Calculated properties

Task: estimate the DFT-r2SCAN result for Sr2TaO3(BO3) (P21).
Answer: bulk elastic modulus 107 GPa

Task: estimate the DFT-r2SCAN result for HfFe4P12 (Im-3).
Answer: bulk elastic modulus 172 GPa

Task: estimate the r2SCAN+rVV10 result for BiMg7 (Fm-3m, No. 225).
Answer: bulk elastic modulus 42 GPa

Task: estimate the DFT-r2SCAN result for U3Tl4O11 (C2/m, No. 12) (spin-unpolarized).
Answer: bulk elastic modulus 41 GPa

Q: What does DFT-r2SCAN give for NdRe2Si2B (P4/mmm)?
A: The bulk elastic modulus is 187 GPa.

As measured, SnS (gamma) has a bulk modulus of 86 GPa.
Q: What does r2SCAN+rVV10 give for rock-salt SnS?
A: The bulk elastic modulus is 61 GPa.

Task: estimate the r2SCAN+U result for V4Zr5MgF30 (R-3, No. 148).
Answer: bulk elastic modulus 7 GPa

Q: What does DFT-PBE give for HoLuS2 (R-3m)?
A: The bulk elastic modulus is 101 GPa.

Q: What does r2SCAN+rVV10 give for Ir5Y7Te8 (Amm2, No. 38)?
A: The bulk elastic modulus is 72 GPa.

Q: What does DFT-r2SCAN give for Ir4ScGd (F-43m, No. 216)?
A: The bulk elastic modulus is 221 GPa.

Task: estimate the r2SCAN+rVV10 result for Cs3AuPbGe3 (P21/m).
Answer: bulk elastic modulus 19 GPa

Q: What does r2SCAN+rVV10 give for InSc2Cl2F5 (P4/mmm, No. 123)?
A: The bulk elastic modulus is 61 GPa.

Q: What does DFT-r2SCAN give for LaIr3PtBe4 (Imm2) (no spin)?
A: The bulk elastic modulus is 132 GPa.

Q: What does DFT-r2SCAN give for Ni2GdLa (Amm2, No. 38)?
A: The bulk elastic modulus is 65 GPa.

Q: What does DFT-r2SCAN give for Be3Pd2Rh (P4/mmm, No. 123)?
A: The bulk elastic modulus is 197 GPa.

Task: estimate the DFT-r2SCAN result for ZrVSe2 (P21/m).
Answer: bulk elastic modulus 94 GPa